Computed values

With PBEsol ΔSCF on r2SCAN+rVV10 geometries, we obtain for an N atom (in C10H24MoN3; bonded to 2 C and Mo) of the adsorbed product of the step N-H* + Mo(NtBu)2(NMe2)2 → N-Mo(NtBu)2(NMe2)* + HNMe2 on β-Si$_{3}$N$_{4}$(0001) surface with 6.0 NH$_{2}$ and 6.0 NH groups per nm² (θ = 0.67 nm⁻²) (remark: its lab check passed, but had no case like this; the product may have lower forms) a BE(N 1s) relative to E$_{vac}$ of the surface prior to adsorption (single-line experimental calibration) of 402.47 eV and a ΔBE(N 1s) vs. the substrate peak of 1.92 eV.